Simulation summary

According to r²SCAN+rVV10, the reaction BuSH → SBu* + H* (by S-H scission; BuSH = butanethiol) on hydroxylated monoclinic HfO2(-111) surface with 2.3 terminal and 2.3 bridging OH groups per nm² (cell footprint 1.31 nm²) (remark: not checked against measurements) has a reaction energy before product desorption, relative to the separated reactants of -1.22 eV.